{"formula": "MoSi", "sg": "P4/nmm", "xc": "GGA-PBEsol", "ρ_calc [g/cm³]": 7.48, "signed distance to the hull of all other phases (positive above) [meV atom⁻¹]": 47, "DOS at EF [per eV per atom]": 0.32}
{"formula": "Zr₂SiAsSe₂", "sg": "#115", "xc": "r²SCAN", "ρ_calc [g/cm³]": 5.93, "signed distance to the hull of all other phases (positive above) [meV atom⁻¹]": 44, "cohesive energy (E_coh) [eV/atom]": 5.19, "DOS at EF [per eV per atom]": 0.23}
{"formula": "Mn-Ga compound MnGa₄", "sg": "#229", "xc": "r²SCAN", "ρ_calc [g/cm³]": 6.42, "signed distance to the hull of all other phases (positive above) [meV atom⁻¹]": -36, "cohesive energy (E_coh) [eV/atom]": 3.06, "DOS at EF [per eV per atom]": 0.22}
{"formula": "pyrite-type CdSe₂", "sg": "#205", "xc": "r²SCAN+rVV10", "ρ_calc [g/cm³]": 6.13, "signed distance to the hull of all other phases (positive above) [meV atom⁻¹]": 21, "cohesive energy (E_coh) [eV/atom]": 2.70}
{"formula": "ordered In₀.₈₇₅Ga₀.₁₂₅As", "sg": "#216", "xc": "r²SCAN+rVV10", "ρ_calc [g/cm³]": 5.58, "signed distance to the hull of all other phases (positive above) [meV atom⁻¹]": 11, "cohesive energy (E_coh) [eV/atom]": 3.24}
{"formula": "zirconium aluminum tin silicide (Zr₃₀AlSn₁₈Si₅)", "sg": "#166", "xc": "r²SCAN", "ρ_calc [g/cm³]": 7.27, "signed distance to the hull of all other phases (positive above) [meV atom⁻¹]": 0, "cohesive energy (E_coh) [eV/atom]": 5.50, "DOS at EF [per eV per atom]": 0.50}
{"formula": "hafnium tungsten silicide (HfWSi)", "sg": "#62", "xc": "r²SCAN", "ρ_calc [g/cm³]": 13.17, "signed distance to the hull of all other phases (positive above) [meV atom⁻¹]": -35, "cohesive energy (E_coh) [eV/atom]": 7.02, "DOS at EF [per eV per atom]": 0.36}
{"formula": "tantalum nickel boride (TaNiB)", "sg": "#189", "xc": "r²SCAN", "ρ_calc [g/cm³]": 12.73, "signed distance to the hull of all other phases (positive above) [meV atom⁻¹]": 72, "cohesive energy (E_coh) [eV/atom]": 6.87, "DOS at EF [per eV per atom]": 0.27}
{"formula": "bismuth scandium sulfide (BiSc₆S₄)", "sg": "#63", "xc": "r²SCAN+rVV10", "ρ_calc [g/cm³]": 4.70, "signed distance to the hull of all other phases (positive above) [meV atom⁻¹]": 18, "cohesive energy (E_coh) [eV/atom]": 5.39, "DOS at EF [per eV per atom]": 0.52}
{"formula": "Sr-Cu-Zn compound Sr₃Cu₄Zn₄", "sg": "#71", "xc": "r²SCAN+rVV10", "ρ_calc [g/cm³]": 5.60, "signed distance to the hull of all other phases (positive above) [meV atom⁻¹]": 45, "cohesive energy (E_coh) [eV/atom]": 2.77, "DOS at EF [per eV per atom]": 0.52}
{"formula": "Hf-Re-Ga compound Hf₂ReGa", "sg": "#123", "xc": "r²SCAN", "ρ_calc [g/cm³]": 14.33, "signed distance to the hull of all other phases (positive above) [meV atom⁻¹]": -4, "cohesive energy (E_coh) [eV/atom]": 6.30, "DOS at EF [per eV per atom]": 0.18}
{"formula": "MnSc2Se4", "sg": "Fd-3m", "xc": "r²SCAN", "ρ_calc [g/cm³]": 4.45, "signed distance to the hull of all other phases (positive above) [meV atom⁻¹]": -4, "cohesive energy (E_coh) [eV/atom]": 4.74}
{"formula": "ordered In₀.₈₇₅Al₀.₁₂₅As", "sg": "#216", "xc": "r²SCAN+rVV10", "ρ_calc [g/cm³]": 5.42, "signed distance to the hull of all other phases (positive above) [meV atom⁻¹]": 8, "cohesive energy (E_coh) [eV/atom]": 3.30}
{"formula": "layered perovskite Sr2RuO4", "sg": "I4/mmm", "lab value": "density 5.911 g/cm³ (K2NiF4 type)", "xc": "r²SCAN", "ρ_calc [g/cm³]": 5.88, "signed distance to the hull of all other phases (positive above) [meV atom⁻¹]": -11, "cohesive energy (E_coh) [eV/atom]": 5.39, "DOS at EF [per eV per atom]": 0.22}
{"formula": "NbSiSb", "sg": "#129", "xc": "r²SCAN", "ρ_calc [g/cm³]": 7.34, "signed distance to the hull of all other phases (positive above) [meV atom⁻¹]": -26, "cohesive energy (E_coh) [eV/atom]": 4.99, "DOS at EF [per eV per atom]": 0.16}
{"formula": "Sr-Cu-Zn compound Sr₂CuZn₂", "sg": "#12", "xc": "r²SCAN+rVV10", "ρ_calc [g/cm³]": 4.70, "signed distance to the hull of all other phases (positive above) [meV atom⁻¹]": 26, "cohesive energy (E_coh) [eV/atom]": 2.41, "DOS at EF [per eV per atom]": 0.58}